First-principles data

RPBE on rescaled r2SCAN geometries gives one helium atom captured by a single vacancy in Ti (#194) (p(He) = 1 bar, vacancies in thermal equilibrium, compound formation neglected) (remark: not checked against measurements) a base-10 logarithm of the solid solubility of helium at 100 °C in atoms per matrix atom of -55.4, a base-10 logarithm of the solid solubility of helium at 400 °C in atoms per matrix atom of -32.9 and a base-10 logarithm of the solid solubility of helium at 800 °C in atoms per matrix atom of -22.4.